DFT results

formula  space group  system  theory  remark  substitution energy E_sub [eV]
LaY₅N₆  C2/m  Hf_Y defect (site 2 of 3), 1 out of 20  DFT-PBEsol  -  -0.66
CdAlAsSe  R3m  Ga substituting for Al, 1 in 7  vdW-DF-cx  doubtful: it includes the strain energy of another functional's geometry  0.44